When a 6-layer stack of WSe2 in AbA CaC AbA CaC AbA BcB stacking (anion positions in capital letters, lowest atomic plane first) is calculated with HSE06 on r2SCAN+rVV10 geometries (remark: not checked against measurements), the mean electrostatic potential at layer 2's atoms minus layer 1's (from the bottom) is 51.8 mV, the mean electrostatic potential at layer 3's atoms minus layer 2's (from the bottom) is -44.2 mV, the mean electrostatic potential at layer 4's atoms minus layer 3's (from the bottom) is 44.4 mV, the mean electrostatic potential at layer 5's atoms minus layer 4's (from the bottom) is -45.9 mV and the mean electrostatic potential at layer 6's atoms minus layer 5's (from the bottom) is -52.5 mV. When a 6-layer stack of BN in Ab Bc Ca Bc Ab Bc stacking (anion positions in capital letters, lowest atomic plane first) is calculated with optB86b-vdW (remark: not checked against measurements), the mean electrostatic potential at layer 2's atoms minus layer 1's (from the bottom) is 163.2 mV, the mean electrostatic potential at layer 3's atoms minus layer 2's (from the bottom) is 141.2 mV, the mean electrostatic potential at layer 4's atoms minus layer 3's (from the bottom) is -140.2 mV, the mean electrostatic potential at layer 5's atoms minus layer 4's (from the bottom) is -141.8 mV and the mean electrostatic potential at layer 6's atoms minus layer 5's (from the bottom) is 112.5 mV. We ran HSE06 on r2SCAN+rVV10 geometries on 6L MoS2 (AbA/CaC/AbA/BcB/CaC/AbA) (anion positions in capital letters, lowest atomic plane first) (remark: not checked against measurements) and found that its mean electrostatic potential at layer 2's atoms minus layer 1's (from the bottom) is 56.0 mV, its mean electrostatic potential at layer 3's atoms minus layer 2's (from the bottom) is -50.5 mV, its mean electrostatic potential at layer 4's atoms minus layer 3's (from the bottom) is -51.8 mV, its mean electrostatic potential at layer 5's atoms minus layer 4's (from the bottom) is -51.7 mV and its mean electrostatic potential at layer 6's atoms minus layer 5's (from the bottom) is -56.7 mV. We ran rev-vdW-DF2 on a 6-layer stack of WS2 in AbA BcB CaC BcB CaC BcB stacking (sites lettered from the bottom, anions in capitals) (remark: not checked against measurements) and found that its mean electrostatic potential at layer 2's atoms minus layer 1's (from the bottom) is -52.2 mV, its mean electrostatic potential at layer 3's atoms minus layer 2's (from the bottom) is -60.1 mV, its mean electrostatic potential at layer 4's atoms minus layer 3's (from the bottom) is 59.8 mV, its mean electrostatic potential at layer 5's atoms minus layer 4's (from the bottom) is -59.9 mV and its mean electrostatic potential at layer 6's atoms minus layer 5's (from the bottom) is 51.4 mV. When a 5-layer stack of InSe in AbbA BccB CaaC BccB AbbA stacking (anion positions in capital letters, lowest atomic plane first) is calculated with optB86b-vdW (remark: not checked against measurements), the mean electrostatic potential at layer 2's atoms minus layer 1's (from the bottom) is 11.2 mV, the mean electrostatic potential at layer 3's atoms minus layer 2's (from the bottom) is -7.7 mV, the mean electrostatic potential at layer 4's atoms minus layer 3's (from the bottom) is 7.7 mV and the mean electrostatic potential at layer 5's atoms minus layer 4's (from the bottom) is -11.2 mV.